formula & space group & method & magnetic moment [μB/atom] \\
\hline
CrSbTe3 & Pnma & r2SCAN+rVV10 & 0.00 \\
FrMnBr3 & P6_3/mmc & r2SCAN+U+rVV10 & 0.00 \\
Ba4Os6O18Cl & I23 & r2SCAN meta-GGA & 0.00 \\
Ba8AgO2 & C2/c & r2SCAN+rVV10 & 0.07 \\
BaSr & Cmmm & r2SCAN meta-GGA & 0.04 \\
Ba7La & Fm-3m & r2SCAN meta-GGA & 0.14 \\
NpSnF6 & Fm-3m & r2SCAN+U & 0.00 \\
Ca2MnTe3 & Cmcm & r2SCAN+rVV10 & 0.00 \\
MnAs2O6 & P-31m & r2SCAN+U & 0.00 \\
Cu2MnGaSe4 & I-42m & r2SCAN meta-GGA & 0.50 \\
Sc4FeAg3 & P4/mmm & r2SCAN meta-GGA & 0.13 \\
Co3Ir & P-6m2 & r2SCAN meta-GGA & 1.52 \\
Zr3Rh & I-42m & r2SCAN meta-GGA & 0.07 \\
Cu4MnS4 & I-42m & r2SCAN meta-GGA & 0.33 \\
Y5Co2 & C2/c & r2SCAN meta-GGA & 0.00 \\
AcUHfS6 & P-31c & r2SCAN+rVV10 & 0.00 \\
Hf4Fe2Ga5 & P2/m & r2SCAN meta-GGA & 0.15 \\
Y6RhIr5 & Cmmm & r2SCAN meta-GGA & 0.00 \\
Ag3Mn4ZrO12 & Im-3 & r2SCAN+U & 0.55 \\
Sr2EuOsO6 & P2_1/c & r2SCAN meta-GGA & 0.00 \\
FrAmF6 & R-3 & r2SCAN meta-GGA & 0.50 \\
C9H7BrCuN3O2 & P-1 & r2SCAN+rVV10 & 0.00 \\
Li3USn2Te6 & C2/m & r2SCAN+rVV10 & 0.00 \\
Y6AlSe4 & Cmcm & r2SCAN+rVV10 & 0.00 \\
FeTi2(PO4)3 & R-3c & r2SCAN+U & 0.28 \\
Tl2CdMnF6 & Fm-3m & r2SCAN+U & 0.00 \\
Fe3Sb & Fm-3m & r2SCAN meta-GGA & 1.82 \\
Cs3TlPu2Cl9 & C2/m & r2SCAN+rVV10 & 0.73 \\
CsCo2PuBr8 & R-3 & r2SCAN+U+rVV10 & 0.00 \\
ScPaV2O8 & I-4 & r2SCAN meta-GGA & 0.17 \\
La3Mg2Co2 & C2/m & r2SCAN meta-GGA & 0.00 \\
MgMn6P4 & P-6m2 & r2SCAN meta-GGA & 0.00 \\